How well do first-principles methods describe Cs2RbGaF6 (Fm-3m)?

Lattice constant a
- calculated, DFT (r2SCAN): 9.154 Å
- calculated, DFT (PBE): 9.35 Å
- calculated, hybrid DFT (HSE06): 9.237 Å
- measured: 9.129 Å (cubic Fm-3m)